We ran r2SCAN on Ti₁₀Hg₇N₆ (R3m) and found that its volume per atom is 15 Å3/atom. We ran r2SCAN+U+rVV10 on Ba₂Ca₅AgW₈O₃₂ (P1) and found that its E_form is -2.6 eV per atom. When BaIn₂P₂ (P6₃/mmc) is calculated with r2SCAN+rVV10, the ρ_calc is 5.13 g/cm3, the signed distance to the hull of all other phases (positive above) is 7 meV/atom and the cohesive energy (E_coh) is 3.68 eV per atom. When Ca₄Hf₃Ta₂N₁₀ (C2/m) (compare: mixture) is calculated with RPBE against the same mixture relaxed again, the RPBE reaction energy for formation from the competing phases is 18 meV/atom. When Zr₅Sb₃O (Pnma) is calculated with r2SCAN, the E_form is -1.2 eV per atom. When Ca₂Al₂Hf₂O₉ (Pbcn) is calculated with r2SCAN, the shear modulus of elasticity is 70 GPa and the modulus of elasticity in tension is 178 GPa. We ran PBEsol on the Ca₂Rh₆B(111) surface (Fm-3m) and found that its surface energy is 1.7 J m⁻². When Tl4S3 (Pnma) is calculated with r2SCAN, the bulk modulus is 18 GPa. We ran HSE06 on CuZnGeO₄ (Imma) and found that its calculated direct band gap is 3.13 eV, its ρ_calc is 6.08 g/cm3 and its signed distance to the hull of all other phases (positive above) is 15 meV/atom. When NiIrO4 (Cmmm) is calculated with r2SCAN, the maximum atomic magnetic moment μ_max is 1.47 μB, the spontaneous magnetization is 0.00 T, the magnitude of the spin polarisation of the Fermi-level density of states is 0.00 % and the E(lowest non-FM order) − E(FM) is -16 meV per magnetic atom. When BaAl₂Si₃S₁₀ (P4/mcc) is calculated with r2SCAN+rVV10, the shear modulus of elasticity is 15 GPa and the modulus of elasticity in tension is 36 GPa. We ran HSE06 on magnesium orthotellurate (R-3) and found that its calculated direct band gap is 5.42 eV and its calculated energy gap including spin-orbit interaction is 5.18 eV.